DFT results

With r²SCAN, we obtain for Ni at the Σ7 (321)[-111] symmetric tilt grain boundary in fcc Rh (substituting for Rh 3.4 Å from the boundary plane, one solute atom per 0.81 nm²) (remark: this method missed its lab check) a segregation energy from a substitutional site in bulk Rh (negative if bound) of -0.04 eV.